P63/mmc Ti(10-10) grown on Pnma BaCl2(101); r2SCAN+rVV10 (remark: this method failed a lab check: work of separation); work of separation 1.07 J/m²